At the PET-MAD-S 1.6 (machine-learned potential) level, tetragonal Ga2AlPBi2 (I-4m2) shows a C44 of 38.59 GPa, a ν_VRH of 0.258, a polycrystalline longitudinal elastic wave velocity vl of 3.831 km s⁻¹, a transverse acoustic velocity vT in polycrystalline form of 2.188 km s⁻¹ and a θD from elastic constants of 238.8 K.

At the HISS level, cubic BaSrGa (F-43m) shows a C44 of 6.16 GPa, a ν_VRH of 0.289, a polycrystalline longitudinal elastic wave velocity vl of 2.884 km s⁻¹, a transverse acoustic velocity vT in polycrystalline form of 1.571 km s⁻¹ and a θD from elastic constants of 148.6 K.

At the SevenNet-l3i5 (machine-learned potential) level, CdZnSn2Sb4 (I-4) shows a C44 of 11.34 GPa, a ν_VRH of 0.386, a polycrystalline longitudinal elastic wave velocity vl of 3.055 km s⁻¹, a transverse acoustic velocity vT in polycrystalline form of 1.319 km s⁻¹ and a θD from elastic constants of 136.3 K.

At the SevenNet-0+D3(BJ) (machine-learned potential) level, rhombohedral LiInSn2O6 (R3) shows a C44 of 67.65 GPa, a ν_VRH of 0.297, a polycrystalline longitudinal elastic wave velocity vl of 5.963 km s⁻¹, a transverse acoustic velocity vT in polycrystalline form of 3.205 km s⁻¹ and a θD from elastic constants of 466.8 K.

According to PET-OMat-S+D3(BJ) (machine-learned potential), CdHgZn4Te6 (P3m1) has a C44 of 14.16 GPa, a ν_VRH of 0.330, a polycrystalline longitudinal elastic wave velocity vl of 3.288 km s⁻¹, a transverse acoustic velocity vT in polycrystalline form of 1.657 km s⁻¹ and a θD from elastic constants of 177.3 K.

At the PBEsol level, trigonal NaAgCdS2 (P3m1) shows a C44 of 9.30 GPa, a ν_VRH of 0.328, a polycrystalline longitudinal elastic wave velocity vl of 3.461 km s⁻¹, a transverse acoustic velocity vT in polycrystalline form of 1.750 km s⁻¹ and a θD from elastic constants of 210.9 K.

At the GAM level, tetragonal HfRu2Ge (P4/mmm) shows a C44 of 139.1 GPa, a ν_VRH of 0.243, a polycrystalline longitudinal elastic wave velocity vl of 5.502 km s⁻¹, a transverse acoustic velocity vT in polycrystalline form of 3.204 km s⁻¹ and a θD from elastic constants of 428.1 K.

According to SevenNet-l3i5 (machine-learned potential), rhombohedral BaAu2Ga (R-3m) has a C44 of 12.59 GPa, a ν_VRH of 0.384, a polycrystalline longitudinal elastic wave velocity vl of 2.717 km s⁻¹, a transverse acoustic velocity vT in polycrystalline form of 1.177 km s⁻¹ and a θD from elastic constants of 132.6 K.

According to PET-MAD-S 1.6 (machine-learned potential), trigonal MgZn3Se3Te (P3m1) has a C44 of 19.72 GPa, a ν_VRH of 0.305, a polycrystalline longitudinal elastic wave velocity vl of 4.176 km s⁻¹, a transverse acoustic velocity vT in polycrystalline form of 2.213 km s⁻¹ and a θD from elastic constants of 251.6 K.

At the MACE-MPA-0 (machine-learned potential) level, Nb3MoRu2 (P4/mmm) shows a C44 of 58.42 GPa, a ν_VRH of 0.367, a polycrystalline longitudinal elastic wave velocity vl of 5.697 km s⁻¹, a transverse acoustic velocity vT in polycrystalline form of 2.614 km s⁻¹ and a θD from elastic constants of 345.0 K.

According to PET-MAD-S 1.6 (machine-learned potential), tetragonal VGeP (P4/nmm) has a C44 of 90.93 GPa, a ν_VRH of 0.223, a polycrystalline longitudinal elastic wave velocity vl of 6.993 km s⁻¹, a transverse acoustic velocity vT in polycrystalline form of 4.174 km s⁻¹ and a θD from elastic constants of 566.8 K.

At the PET-OMat-S (machine-learned potential) level, tetragonal Sc4IrAu (P4/mmm) shows a C44 of 51.09 GPa, a ν_VRH of 0.316, a polycrystalline longitudinal elastic wave velocity vl of 4.040 km s⁻¹, a transverse acoustic velocity vT in polycrystalline form of 2.098 km s⁻¹ and a θD from elastic constants of 254.2 K.

At the PET-OMat-S (machine-learned potential) level, trigonal Mg2HgZnSe4 (P3m1) shows a C44 of 14.40 GPa, a ν_VRH of 0.338, a polycrystalline longitudinal elastic wave velocity vl of 3.750 km s⁻¹, a transverse acoustic velocity vT in polycrystalline form of 1.853 km s⁻¹ and a θD from elastic constants of 206.4 K.

At the PBEsol level, trigonal TaMo2SiC4 (P3m1) shows a C44 of 67.98 GPa, a ν_VRH of 0.379, a polycrystalline longitudinal elastic wave velocity vl of 6.255 km s⁻¹, a transverse acoustic velocity vT in polycrystalline form of 2.758 km s⁻¹ and a θD from elastic constants of 401.4 K.

At the PET-OMat-S+D3(BJ) (machine-learned potential) level, rhombohedral CdSiS3 (R-3) shows a C44 of 5.51 GPa and a ν_VRH of 0.389.

At the PET-OMat-S (machine-learned potential) level, tetragonal Nb2RuAg (P4/mmm) shows a C44 of 105.9 GPa, a ν_VRH of 0.340, a polycrystalline longitudinal elastic wave velocity vl of 5.286 km s⁻¹, a transverse acoustic velocity vT in polycrystalline form of 2.600 km s⁻¹ and a θD from elastic constants of 340.3 K.

According to PET-OMat-S (machine-learned potential), trigonal Ta3Co2Cu (P-3m1) has a C44 of 14.01 GPa, a ν_VRH of 0.412, a polycrystalline longitudinal elastic wave velocity vl of 4.128 km s⁻¹, a transverse acoustic velocity vT in polycrystalline form of 1.599 km s⁻¹ and a θD from elastic constants of 221.1 K.

According to PET-OMAD-S (machine-learned potential), tetragonal InGaAlBAs4 (I-4) has a C44 of 50.37 GPa, a ν_VRH of 0.276, a Vickers hardness HV from an empirical formula of 5.901 GPa, a polycrystalline longitudinal elastic wave velocity vl of 4.985 km s⁻¹, a transverse acoustic velocity vT in polycrystalline form of 2.772 km s⁻¹ and a θD from elastic constants of 331.5 K.

According to PET-OMat-S (machine-learned potential), rhombohedral Zr2VAl3 (R-3m) has a C44 of 75.89 GPa, a ν_VRH of 0.236, a polycrystalline longitudinal elastic wave velocity vl of 6.297 km s⁻¹, a transverse acoustic velocity vT in polycrystalline form of 3.702 km s⁻¹ and a θD from elastic constants of 468.0 K.

At the PET-MAD-S 1.6 (machine-learned potential) level, Li4BaSb2 (R-3m) shows a C44 of 16.91 GPa, a ν_VRH of 0.187, a polycrystalline longitudinal elastic wave velocity vl of 3.896 km s⁻¹, a transverse acoustic velocity vT in polycrystalline form of 2.417 km s⁻¹ and a θD from elastic constants of 272.2 K.

According to PET-OMAD-S (machine-learned potential), In2Al3P5 (I-4m2) has a C44 of 45.69 GPa, a ν_VRH of 0.297, a Vickers hardness HV from an empirical formula of 5.339 GPa, a polycrystalline longitudinal elastic wave velocity vl of 5.945 km s⁻¹, a transverse acoustic velocity vT in polycrystalline form of 3.193 km s⁻¹ and a θD from elastic constants of 377.2 K.

According to PBEsol, Mg3HgO4 (P3m1) (remark: doubtful: two programs disagree under PBEsol) has a C44 of -1.98 GPa.

At the PET-MAD-S 1.6 (machine-learned potential) level, BaInO6I (P312) shows a C44 of 32.61 GPa, a ν_VRH of 0.320, a polycrystalline longitudinal elastic wave velocity vl of 4.928 km s⁻¹, a transverse acoustic velocity vT in polycrystalline form of 2.534 km s⁻¹ and a θD from elastic constants of 333.7 K.

At the PET-OMat-S (machine-learned potential) level, tetragonal Mo2Ni (I4/mcm) shows a C44 of 86.51 GPa, a ν_VRH of 0.357, a polycrystalline longitudinal elastic wave velocity vl of 5.752 km s⁻¹, a transverse acoustic velocity vT in polycrystalline form of 2.714 km s⁻¹ and a θD from elastic constants of 376.1 K.